{"formula": "tetragonal YTiSb", "sg": "#129", "xc": "PET-MAD-S 1.6 (machine-learned potential)", "atomic volume [Å³ per atom]": 23.5}